First-principles data

| Compound | Theory | Remark | Defect segregation energy, E_seg, from the MoSi2 bulk to the boundary (negative for attraction) [eV] |
|---|---|---|---|
| diffusion of the interstitial O along the (114)[1-10] symmetric tilt grain boundary in C11b MoSi2 | r2SCAN | not checked against measurements | -2.77 |